| Formula | Symmetry | Theory | Remark | net magnetization [μB per atom] |
|---|---|---|---|---|
| Ag$_2$SeF$_6$ | P4$_2$/mnm | HSE06 hybrid DFT | - | 0.00 |
| FeIn$_{12}$V$_3$O$_{28}$ | Imm2 | r2SCAN meta-GGA | - | 0.00 |
| SrLaPtAs$_2$ | C2/m | r2SCAN meta-GGA | - | 0.00 |
| Fe$_3$CoIn | Cm | r2SCAN meta-GGA | - | 1.97 |
| ZnTeO$_4$ | P2/c | r2SCANh | - | 0.00 |
| Ce4Rh12Si | Im-3m | r2SCAN meta-GGA | - | 0.00 |
| CoSi$_{15}$(CN$_2$)$_8$N$_{16}$ | P1 | r2SCAN meta-GGA | - | 0.00 |
| MgGeTeO6 | R3 | HSE06 hybrid DFT | - | 0.00 |
| K$_3$BiO$_4$ | P$\bar{1}$ | r2SCAN meta-GGA | - | 0.00 |
| Nd4GeSe3 | I4/mmm | r2SCAN meta-GGA | 4f moments left out | 0.00 |
| Sc2BiTe | R-3m | r2SCAN meta-GGA | - | 0.00 |
| Ca$_8$Mn$_8$GeSi$_7$O$_{32}$ | Cm | HSE06 hybrid DFT | - | 0.00 |